First-principles data

Task: estimate the PBEsol result for FeSbO4 (C2) (remark: doubtful).
Answer: hole conductivity effective mass (directional harmonic mean) 2.636 m_e

Task: estimate the r2SCAN result for Ba2Pd3O5 (Cmmm) (20 GPa).
Answer: mean density of states in a window of roughly ±0.2 eV centred on EF 0.466 states/eV per atom

Task: estimate the rVV10 result for PdOF3 (C2/m) (remark: without LO-TO splitting).
Answer: top zone-centre optical mode 1526 1/cm

Task: estimate the PET-OMat-S (machine-learned potential) result for TaV3Ge8 (Immm) (remark: without LO-TO splitting).
Answer: top zone-centre optical mode 254 1/cm

Task: estimate the LAK result for La3FeO6 (Cmc2_1).
Answer: net magnetization 0.5 μ_B/atom

Q: What does AM05 give for wurtzite HgS (P63mc)?
A: The ΔEf is -0.3 eV/atom.
When HgS (cinnabar (red), P3121) is measured, the formation enthalpy is -13.9 kcal/mol.

Q: What does LDA give for CrSCl (Pmmn)?
A: The largest on-site spin moment is 2.712 Bohr magnetons, the MAE (positive for easy axis) is -0.013 meV atom⁻¹, the magnetocrystalline anisotropy energy density (positive for an easy axis) is -0.107 MJ/m³ and the orbital magnetic moment of the most magnetic element is -0.030 Bohr magnetons.

Q: What does HSE06 give for GaAl4P5 (I-4m2) (remark: doubtful: the result may have an error that comes from the set-up or the analysis)?
A: The bulk modulus K is 82 GPa.

Task: estimate the optPBE-vdW result for WTiMo2Te8 (Imm2) (under uniaxial strain of +2.4% in the [010] direction).
Answer: mean density of states in a window of roughly ±0.4 eV centred on EF 0.490 states/eV per atom

Task: estimate the r2SCAN result for Ti2NbSb (Ama2) (biaxially strained by -2.25% in the (001) plane).
Answer: cell parameter a 5.119 Å, cell parameter along the b axis 7.155 Å, cell length c 7.669 Å, calculated density 7.340 g/cc, mean NN distance 2.658 Å and shortest Ti–neighbor distance in the first coordination shell 2.559 Å

Q: What does GW (G₀W₀@PBEsol) give for okayamalite (Ca2B2SiO7) (under uniaxial strain of +2% in the [100] direction)?
A: The computed band gap is 8.2 eV.

Q: What does PET-OMAD-S (machine-learned potential) give for Mg3Zn5S6Te2 (P3m1)?
A: The bulk modulus K is 58 GPa.